RuPt [P-6m2], (11-20) surface, 9.6 Å film by r2SCAN+rVV10 (remark: doubtful: it includes the strain energy of another functional's geometry) => surface energy γ 2.85 J m⁻²